Ni(111) with 1.2 Cl per nm² on its terrace, etch step *NiCl + *Cl → NiCl2(g) (the Ni is an adatom, and takes Cl from the terrace), 0.83 nm² cell; r2SCAN+rVV10; Bader charge of the reacting Cl atom at the transition state: -0.55 e